Simulation summary

## RbNaMg3O4 (Cm)
ensemble Monte Carlo (on r²SCAN's valleys corrected by HSE06) results
electron mobility along the field by Monte Carlo at 600 K: 30 cm²/(V s)
mean energy of electrons at 100 kV/cm and 600 K: 0.085 eV
mean velocity of electrons over their first 50 nm at 100 kV/cm and 600 K: 0.28 10⁷ cm/s
drift velocity of electrons at 100 kV/cm and 600 K: 0.29 10⁷ cm/s

## K2GeAs2 (Ibam)
ensemble Monte Carlo (on r²SCAN's valleys corrected by HSE06) results
remark: with couplings borrowed from higher states
electron mobility along the field by Monte Carlo at 600 K: 4 cm²/(V s)
mean energy of electrons at 100 kV/cm and 600 K: 0.086 eV
mean velocity of electrons over their first 50 nm at 100 kV/cm and 600 K: 0.03 10⁷ cm/s
drift velocity of electrons at 100 kV/cm and 600 K: 0.04 10⁷ cm/s